Q: What does PBEsol give for simple cubic barium bismuthate (at 4 GPa)?
A: The reflectivity at 589 nm is 4.060 %, the refractive index at 589 nm is 1.495, the k at 589 nm is 0.090, the refractive index at 193 nm is 2.388 and the k at 193 nm is 1.181.

Task: estimate the OFR2 result for Ti5Co4Nb (P4/mmm, No. 123).
Answer: DOS near E_F (about ±0.2 eV) 0.759 states/eV per atom, electron spin polarization in an energy window around E_F 36.18 % and max. atomic spin moment m_s 1.112 μB